With PBE0-D3(BJ)/SMD//B3LYP-D4 with no outer waters, we obtain for the complexation reaction [WO4]²⁻ + C7H6O3 = [WO2(C7H4O3)(OH)2]²⁻ in water (ligand, in any protonation state: salicylate) (remark: not checked against measurements, and ωB97M-V/SMD's mean absolute error on binding constants is 9.3 log units) a log10(Keq) at T = 25 °C of 2.4. Calculations on the reaction Ga-O + H2O → Ga-OH + H-O of one molecule with one Ga-O bond in amorphous InGaZnO4 (at one 1.84 Å bond picked as typical, with the attacked Ga bonded to 4 O, and the leaving O to 2 Ga and 1 Zn at angles of 115° and 122° to the bond, with the molecule beside it, before it reacts) with r2SCAN+rVV10 (remark: a learned potential made the glass; other bonds change too) yield a Bader charge on Ga at the site of attack of 1.88 e, a net atomic charge of the leaving O from Bader analysis of -1.29 e, a Bader charge of the oxygen from the molecule of -1.36 e and a Bader charge on the transferred H atom of 0.65 e. Calculations on CH3C(CH2)NH2 adsorbed on Al-terminated NiAl(100) with optB88-vdW//rev-vdW-DF2 (remark: the same calculation in rev-vdW-DF2 missed its lab check on binding energies) yield a harmonic ΔG_ads at 200 °C, 10 Pa of -1.21 eV, a harmonic ΔG_ads at 300 °C, 10 Pa of -0.92 eV and a harmonic ΔG_ads at 400 °C, 10 Pa of -0.62 eV. With transition-state theory on r2SCAN+rVV10, we obtain for the reaction La-O + H2S → La-SH + H-O of one molecule with one La-O bond in amorphous-phase La2Si2O7 (at one 2.41 Å bond chosen for a low-lying TS, where the attacked La has 7 O neighbors and the leaving O has 1 Si and 2 La, at 97° and 121° to the bond) (remark: not checked against measurements; a learned potential made the glass; other bonds change too; may be several orders of magnitude too high; the search is unsure in glasses with a metal; the attacked bond doesn't fully break; no tunnelling or back reaction) a log10 of the number of reactions per bond per second at 25 °C when equilibrated with the gas at 1 bar of 11.5. With RPBE//r2SCAN+rVV10, we obtain for the reaction HfBr2* + F* + HBr(g) → HfBr3* + HF(g) at a top Hf atom (originally bonded to 6 F; already out on the surface, 6.3 Å from its lattice site) on fluorinated monoclinic HfO2(-111), with 18.3 F per nm² (in a rebuilt form of the surface, 1.31 nm² cell) (remark: not checked against measurements; the surface has many rebuilt forms, and lower ones may exist; the surface is metastable, as it has a lower form) a ligand uptake energy (negative = exothermic) of 0.38 eV. Calculations on a Ga atom (bonded to 5 O; 3.89 Å from the defect) at an O vacancy (charge 0; the missing O was bonded to 1 Ga and 2 Zn; nearest metals Ga at 1.4 Å, Zn at 1.5 Å, Zn at 1.8 Å, Ga at 3.3 Å and Ga at 3.4 Å) in gallium zinc oxide (amorphous, 1 Ga per 1 Zn) with HSE06 on r2SCAN geometries (remark: such values missed their lab check; a learned potential made the glass) yield a NQCC C_Q for Ga-71 of 18.2 MHz. Calculations on an O atom (bonded to 1 In, 1 Ga and 1 Zn; 3.67 Å from the defect) at interstitial H (charge -1; as a hydroxyl; nearest metals Zn at 2.5 Å, Zn at 2.6 Å, Ga at 2.7 Å, In at 2.9 Å and Zn at 3.0 Å) in amorphous oxide with a metal composition of In:Ga:Zn = 1:1:2 with DFT-r2SCAN (remark: such values missed their lab check; a learned potential made the glass; metals trap two of the electrons, and in HSE06 such forms are almost never as stable as charge +1; includes a lasting rearrangement of the glass) yield a nuclear quadrupole coupling constant C_Q of ¹⁷O of 3.03 MHz and an electric field gradient asymmetry parameter of 0.62. With HSE06-D3(BJ)//r2SCAN+rVV10, we obtain for the etch step (*CH2)SiF3 + HCl(g) → *CH3 + SiClF3(g) (HCl breaking the last Si-C back bond) on hydroxylated (101) face of α-cristobalite (SiO2) bearing 4.9 Q³ silanols per nm² (simulation box with 1.63 nm² in-plane area) a calculated initial thin-slab band gap including surface states of 7.75 eV, an E_HOMO − E_vac of the slab before reaction of -9.18 eV, an energy of the lowest unoccupied state of the initial slab, referenced to vacuum of -1.43 eV, a calculated electronic band gap of the thin slab in the transition structure, with surface states included of 7.30 eV, a calculated E_LUMO − E_HOMO of the reacted thin slab (surface states counted, any gas product removed) of 7.57 eV and a vacuum-aligned highest occupied level of the product slab, free of gaseous products of -8.84 eV. Calculations on Al-site Co (Co_Al) in α-aluminum(III) oxide (No. 167) (charge -1, spin 3/2, about C3 symmetry, nucleus: Al with 6 O at 1.89 to 1.93 Å, 2.7 Å from the atom with the most spin) with DFT-HSE06 yield a ²⁷Al nuclear quadrupole coupling constant (NQCC) of 1.23 MHz, an asymmetry parameter η of 0.00, a N↑ − N↓ in the atom's Voronoi cell of -0.001 electrons and a p contribution to the site's PAW-sphere spin magnetisation of -0.001 electrons. Calculations on a C atom (bonded to 3 H and Ga; C-Ga 1.99 Å) of intact adsorbed GaMe3 on β-Si3N4(10-10) termination carrying 4.5 NH2 + 4.5 NH per nm² (areal coverage of 0.76 per square nanometer) with r2SCAN+rVV10 yield a C–H bond length of 1.09 angstrom and a Δz above the uppermost heavy atom of the adsorbate-free surface of 3.0 angstrom. Calculations on anatase-type TiO2 with Ti-site co-doping by 3 Sb and 1 Li per 16 formula units (most favorable arrangement found, no external stress) with HSE06 on r2SCAN+rVV10 geometries (remark: the same calculation in r2SCAN+rVV10 missed its lab check; the rutile cell can't hold a distortion that may lower it; these methods wrongly put other TiO2 phases below rutile) yield an energy with the rutile phase taken as zero of -7.8 meV per formula unit. Calculations on the C-La pair (C_O–La_Hf) in monoclinic hafnium(IV) oxide (No. 14) (energetically preferred configuration in each charge state) with DFT-HSE06 (remark: not checked against measurements) yield an E(0/-1) - E_VBM of 3.25 eV, a ∂(ε(0/-1) − E_VBM)/∂P of -8 meV/GPa and a linear pressure coefficient of E_CBM − ε(0/-1) of 9 meV/GPa. With DFT-HSE06, we obtain for P on Si's site next to P on Si's site in Si2N2O (Cmc21) (charge -1, spin 1/2, about C1 symmetry, nucleus: Si with 1 O at 1.63 Å and 3 N at 1.70 to 1.74 Å, 3.8 Å from the atom with the most spin) (remark: this charge is never the stable one) a N↑ − N↓ in the atom's Voronoi cell of 0.001 electrons and a p contribution to the site's PAW-sphere spin magnetisation of 0.001 electrons. With DFT-r2SCAN, we obtain for an In atom (neighbours O at 2.14, 2.16, 2.19, 2.26, 2.32 and 2.37 Å; nearest metal Zn at 3.03 Å; 2.49 Å from the defect) at interstitial H (charge +1; as a hydroxyl; nearest metals Zn at 2.3 Å, In at 2.5 Å, In at 2.5 Å, In at 2.7 Å and In at 2.8 Å) in indium zinc oxide (amorphous, 1 In per 3 Zn) (remark: such values missed their lab check, which had only other elements; a learned potential made the glass) a ¹¹⁵In nuclear quadrupole coupling constant (C_Q) of 33 MHz and an electric field gradient asymmetry parameter of 0.33. With r2SCAN on r2SCAN+rVV10 geometries, we obtain for a Ti atom (in Br3Ti; bonded to 3 Br, and to 3 Ni and Si of the surface) of reacted TiBr4 (split into Br3Ti (on Ni and Si) and Br (on Si)) on clean (010)-oriented NiSi surface (Pnma convention, b shorter than a and c) (areal coverage of 0.89 per square nanometer) (remark: the thin slab distorts; the surface is metastable, as it has a lower form; other products may be lower) a Bader charge on Ti in the ground state of 1.51 e, a final-state partial charge on Ti from Bader analysis, including the charge of the core hole of 1.14 e and a Bader electrons gained by the adsorbate upon core-hole creation (overestimates the charge transfer) of 1.26. With ωB97X-D3(BJ), we obtain for the GeH2(CH3)2 + Al(CH3)3 → GeH(CH3)3 + AlH(CH3)2 TS (ligand exchange, gas phase) (reaction path with spin multiplicity 1) an absolute value of the imaginary frequency of 280 cm-1, a length of the extra germanium-aluminum bond connecting the two reaction partners of 2.72 angstrom, a Mayer bond index of the additional Ge–Al bond joining the two reactants of 0.25 and a Σq_Hirshfeld (atoms of reactant 1) of 0.09 e. Calculations on the reaction La* + 3 Cl* + CH3OH(g) → La vacancy + LaCl2(OCH3)(g) + HCl(g) at a top La atom (originally bonded to 8 Cl) on (10-10) surface of LaCl3 (periodic surface cell, 1.96 nm² in area) with rev-vdW-DF2//r2SCAN+rVV10 (remark: r2SCAN+rVV10 missed its lab check on which materials etch) yield an overall reaction energy per removed atom of 4.85 eV. With ωB97M-V//r2SCAN+rVV10, we obtain for the ligand transfer F* + Al(C2H5)3 → C2H5* + AlF(C2H5)2, which hands C2H5 to a top Hf atom (originally bonded to 6 F) on amorphous HfF4 model (periodic surface cell, 1.39 nm² in area) (remark: not checked against measurements; one site of one small amorphous model) an energy of the most strongly bound state found relative to the separated reactants of -1.97 eV and a reaction energy from the most strongly bound state found to the separated products of 2.10 eV. With rev-vdW-DF2, we obtain for the reaction Hf(NH2)CpCl2* → Hf(NH2)Cl2* + (Cp)* on Hf/N-terminated HfN(100) (remark: this method missed its lab check; close to its periodic image, so may depend on the cell's size) a transition-state energy relative to the adsorbed reactant of 0.87 eV. Calculations on an ordered monolayer of the alkyne C6H10 (Ge-H* + R-C≡CH → Ge-CH=CHR*, R = butyl) on (111) face of Ge with one Ge–H bond per top-layer atom (molecular coverage 3.61 nm⁻², 1 per periodic cell) with BEEF-vdW on rev-vdW-DF2 geometries (remark: this kind of calculation missed its lab check; such changes were mostly too negative) yield a ΔΦ (vacuum level shift, no band bending) of -0.86 eV. With LAK with a full core hole on r2SCAN geometries, we obtain for the mean spectrum of 8 random O atoms in indium zinc oxide (amorphous, 5 In per 1 Zn) (quenched structure 6, no defects, broadening of 1 eV, energy axis shifted so the ZnO peak matches experiment) (remark: not checked against measurements; a learned potential made the glass) a maximum cross-section σ_max of the 1st of 2 O K-edge absorption peaks of 1.01 Mb and an O K-edge XANES peak height (absolute cross section, 2nd of 2 peaks) of 0.68 Mb. With DFT-HSE06, we obtain for Sc on La's site in hexagonal La2O3 (P-3m1) (charge -1, spin 1/2, about Cs symmetry, nucleus: La with 7 O at 2.36 to 2.87 Å, 3.8 Å from the atom with the most spin, mean of 2 alike) (remark: hardly checked against measurements for such a metal; the cell is far too small for this state; the orbital term is left out, and may be large; the isotropic part lacks core polarization) a ¹³⁹La isotropic hyperfine coupling constant of -8.34 MHz and an axial component T of the ¹³⁹La A-tensor (A∥ = a_iso + 2T) of 3.36 MHz. Calculations on the As-Ca pair (As_N–Ca_Ga) in gallium mononitride (q = +3) with DFT-r2SCAN yield a Bader atomic charge of a single gallium atom located 3.5 Å from the centre of the defect, ranked 3rd highest by value of 3 types at that distance of 1.42 e, a Bader charge of one Ga atom 3.5 Å from the defect center (2nd highest of 3 distinct values at that distance) of 1.50 e, a Bader charge of one Ga atom 3.5 Å from the defect center (highest of 3 distinct values at that distance) of 1.56 e, a QTAIM charge of a single N atom 3.5 Å away from the defect centre of -1.61 e, a q_Bader(N) averaged over 2 atoms 3.6 Å from the defect center of -1.62 e and a q_Bader(Ga) averaged over 2 atoms 3.6 Å from the defect center of 1.49 e. With PBEsol (partly with r2SCAN force constants) + T-matrix and Boltzmann transport, we obtain for interstitial As in wurtzite BeO (P63mc) (charge +3, no free-carrier scattering, 1e20 defects/cm³, averaged over directions) (remark: the same calculation in r2SCAN missed its lab check on dopants that give free carriers; the defect's scattering is probably a little low) a lattice thermal conductivity κL at 300 K for a boundary mean free path of 20 nm of 32.4 W/m·K, a lattice thermal conductivity κL at 300 K for a boundary mean free path of 100 nm of 54.2 W/m·K and a lattice thermal conductivity κL at 300 K for a boundary mean free path of 1000 nm of 73.5 W/m·K. With PBEsol on HSE06 geometries, we obtain for an O vacancy with added N (charge +5; 1.4 Å into the amorphous SiO2 from the interface; nearest its centre are N at 0.0 Å, O at 1.2 Å and O at 1.3 Å) in a stack of interface model of orthorhombic Hf0.5Zr0.5O2(100) on a-SiO2 (remark: atoms' shifts narrowly missed their lab check; one small model of the interface; the alloy is an ordered stand-in; includes a wider rearrangement of the stack; atoms move off their sites) a defect-induced initial-state Hf 4f CLS of a single atom at 3.1 Å from the centre of the defect of 1.03 eV, a defect-induced O 1s BE shift without final-state effects (one atom 3.2 Å from the defect center, lower signed value of the 2 site types there) of 1.17 eV, a defect-induced O 1s XPS binding energy shift in the initial-state approximation for the one atom of the higher-valued of 2 types located 3.2 Å from the center of the defect of 1.84 eV, a defect-induced initial-state Si 2p CLS of a single atom at 3.3 Å from the centre of the defect of 2.04 eV, a defect-induced initial-state O 1s CLS of a single atom at 3.3 Å from the centre of the defect of 1.53 eV and a defect-induced O 1s BE shift without final-state effects (one atom 3.4 Å from the defect center, lower signed value of the 2 site types there) of 0.91 eV. With dielectric-dependent r2SCAN hybrid on r2SCAN geometries, we obtain for perfect 60° dislocation with an interstitial Ar at its core, in elemental silicon (No. 227) (Burgers vector 1/2⟨110⟩, line along ⟨110⟩, glide plane (111), core structure: glide set, with a 5/7 ring and its core atoms paired along the line, one defect per 15.4 Å of line) (remark: the same calculation in r2SCAN missed its lab check) a defect–dislocation interaction energy at defect charge q = 0, with attraction counted as positive of 4.94 eV. With harmonic transition-state theory on optB88-vdW//rev-vdW-DF2, we obtain for the reaction Ir(EtCp)(chd)* → Ir(cyclo[CH2CHCHCHCHCH])(EtCp)* + H* on Ir(211) precovered with 1.6 (EtCp) per nm² (1.82 nm² cell, chd: 1,3-cyclohexadiene) (remark: the same calculation in rev-vdW-DF2 missed its lab check on clean surfaces' barriers; may be too fast, as any rise to the separated fragments isn't counted) a decadic logarithm of the reactive sticking coefficient at 300 °C in the absence of blocking by the layer of 0.0. Calculations on Ge-Ge bond breaking in GeH-Ge by HF2⁻ in water, corner site, ten-atom Ge cage with H termination, (111)-face cluster model (3 additional explicit water molecules, 1 M etchant, direct pathway without adduct formation) with LC-ωPBE-D3(BJ)/SMD//B3LYP-D4 (remark: this method missed its lab check) yield a reactant-complex free energy at 25 °C, referenced to the free reactants of 23.1 kJ mol⁻¹, a relative free energy of the post-cleavage intermediate carrying a new group on its center (25 °C, sum of isolated reactants set to zero) of 167.9 kJ mol⁻¹, a Gibbs free energy change from the isolated reactants to the second transition state (hydrogen transfer) at 25 °C of 159.9 kJ mol⁻¹ and a product-complex free energy at 25 °C, referenced to the free reactants of 64.1 kJ mol⁻¹. Calculations on the reactant complex of the gas-phase insertion NbH3Cp2 + SiCl2 → NbH2(SiHCl2)Cp2 (singlet state) with ωB97X-D3(BJ) yield an interatomic distance R(Nb-H) for the bond cleaved during the reaction of 1.81 angstrom, a niobium-hydrogen bond order from Mayer analysis for the bond that the reaction breaks of 0.54, a separation of the niobium and silicon atoms between which the reaction forms a bond of 3.42 angstrom, a Mayer bond order of the Nb–Si bond formed in the reaction of 0.29, a separation of the silicon and hydrogen atoms between which the reaction forms a bond of 1.69 angstrom and a Mayer bond order of the Si–H bond formed in the reaction of 0.41. Calculations on the second transition state for Si–O bond cleavage in Si(OH)3-OSiH3 (SiO2 cluster model) by H3PO4 in aqueous solution (6 further explicit waters, etchant at 1 mol/L, associative path; at this point: H transfer) with ωB97M-V/SMD//B3LYP-D4 yield a Si-O Wiberg bond order (bond to the leaving group) of 0.43, an intrinsic atomic orbital (IAO) charge on the Si center of 1.87 e and an intrinsic atomic orbital (IAO) charge of the departing oxygen of -0.88 e. With DFT-r2SCAN, we obtain for a Si vacancy with added 2 H near the interface of pseudomorphic Si0.75Ge0.25 on Si(001) (depth in Si = 3.4 Å, relative to interface 1) (remark: one site in one model; not checked against measurements) an energy released on binding 2 free H atoms at constant charge +1 of 6.00 eV, an energy released on binding 2 free H atoms at constant charge -1 of 6.05 eV, an energy released on binding 2 free H atoms at constant charge -2 of 5.69 eV, a binding energy vs. 2 free H atoms (bound if > 0), Fermi energy at the centre of the Si0.75Ge0.25 gap of 6.16 eV and a binding energy relative to 2 free H atoms (positive if bound), Fermi level at the CBM of Si0.75Ge0.25 of 5.88 eV. Calculations on CH3OH on Mo(110) with 7.1 preadsorbed CO per nm² (slab area 1.12 × 10⁻¹⁴ cm² per cell) with rev-vdW-DF2 yield a net adsorbate charge (Bader partitioning of the electron density) of 0.07 e, an adsorption-induced work function shift Δφ of -0.59 eV and a highest adsorbate normal-mode frequency (harmonic approximation) of 3108 cm-1.